{"compound": "triclinic KCoFe2Cl8", "space_group": "P1", "method": "r²SCAN+U+rVV10", "formation energy [eV atom⁻¹]": -1.24}
{"compound": "tetragonal Y3ScIn12", "space_group": "P4/mmm", "method": "r2SCAN", "formation energy [eV atom⁻¹]": -0.49}
{"compound": "tetragonal CsKPo", "space_group": "P4/nmm", "method": "r²SCAN+rVV10", "formation energy [eV atom⁻¹]": -1.11}
{"compound": "LaNdCl6", "space_group": "P-6", "method": "r²SCAN+rVV10", "formation energy [eV atom⁻¹]": -2.81}
{"compound": "tetragonal Ir3Pd", "space_group": "I4/mmm", "method": "r2SCAN", "formation energy [eV atom⁻¹]": 0.13}
{"compound": "Ce2I3Br2", "space_group": "C2/m", "method": "r²SCAN+U", "formation energy [eV atom⁻¹]": -1.89}
{"compound": "Rb2LaPrO4", "space_group": "P2/m", "method": "r2SCAN", "formation energy [eV atom⁻¹]": -2.79}
{"compound": "orthorhombic Cu5Au6Ga", "space_group": "Immm", "method": "r2SCAN", "formation energy [eV atom⁻¹]": -0.07}
{"compound": "tetragonal Mg5Ga2Sn", "space_group": "I4/mcm", "method": "r2SCAN", "formation energy [eV atom⁻¹]": -0.14}
{"compound": "monoclinic HfTi2NiPd3As4", "space_group": "Pm", "method": "r2SCAN", "formation energy [eV atom⁻¹]": -0.76}
{"compound": "BaAuAl2Ge", "space_group": "I4mm", "method": "r2SCAN", "formation energy [eV atom⁻¹]": -0.61}
{"compound": "tetragonal Zr2InSb3", "space_group": "P-4m2", "method": "r2SCAN", "formation energy [eV atom⁻¹]": -0.58}
{"compound": "monoclinic BaAlBO4", "space_group": "Cm", "method": "r2SCAN", "formation energy [eV atom⁻¹]": -3.09}
{"compound": "tetragonal Sr5Zn4In", "space_group": "P4/mmm", "method": "r2SCAN", "formation energy [eV atom⁻¹]": -0.24}
{"compound": "orthorhombic TmRhGe", "space_group": "Pnma", "method": "r2SCAN", "formation energy [eV atom⁻¹]": -1.08}
{"compound": "monoclinic Ag3Au2In", "space_group": "C2/c", "method": "r2SCAN", "formation energy [eV atom⁻¹]": -0.04}
{"compound": "orthorhombic RbIO3", "space_group": "Pmn21", "method": "r2SCAN", "formation energy [eV atom⁻¹]": -1.00}
{"compound": "trigonal TiPt3Al2", "space_group": "P-3m1", "method": "r2SCAN", "formation energy [eV atom⁻¹]": -0.99}
{"compound": "Sr5Pd3", "space_group": "I4/mcm", "method": "r2SCAN", "formation energy [eV atom⁻¹]": -0.49}
{"compound": "monoclinic NaAc2PtO6", "space_group": "P21/c", "method": "r2SCAN", "formation energy [eV atom⁻¹]": -2.40}
{"compound": "RbPbCuF6", "space_group": "Imma", "method": "r²SCAN+U", "formation energy [eV atom⁻¹]": -2.28}
{"compound": "tetragonal BaPt2GaSi", "space_group": "P4/nmm", "method": "r2SCAN", "formation energy [eV atom⁻¹]": -0.88}
{"compound": "LaNi3Ge2", "space_group": "P63/mmc", "method": "r2SCAN", "formation energy [eV atom⁻¹]": -0.58}
{"compound": "GeSiON2", "space_group": "P21", "method": "r2SCAN", "formation energy [eV atom⁻¹]": -1.24}
{"compound": "orthorhombic AgNTe2", "space_group": "Cmmm", "method": "r²SCAN+rVV10", "formation energy [eV atom⁻¹]": 0.06}
{"compound": "rhombohedral LaLuO3", "space_group": "R-3", "method": "r2SCAN", "formation energy [eV atom⁻¹]": -3.71}
{"compound": "hexagonal IrGa2Al6", "space_group": "P-62m", "method": "r2SCAN", "formation energy [eV atom⁻¹]": -0.27}
{"compound": "tetragonal TaFe2Al5", "space_group": "I4/mmm", "method": "r2SCAN", "formation energy [eV atom⁻¹]": -0.25}
{"compound": "orthorhombic ScPTe", "space_group": "Pnma", "method": "r2SCAN", "formation energy [eV atom⁻¹]": -1.08}
{"compound": "orthorhombic Ca2Ag2Al", "space_group": "Immm", "method": "r2SCAN", "formation energy [eV atom⁻¹]": -0.34}
{"compound": "orthorhombic Tl2PbCu(NO2)6", "space_group": "Fmmm", "method": "r²SCAN+U", "formation energy [eV atom⁻¹]": -0.52}
{"compound": "monoclinic FrKSnO3", "space_group": "C2/c", "method": "r2SCAN", "formation energy [eV atom⁻¹]": -1.75}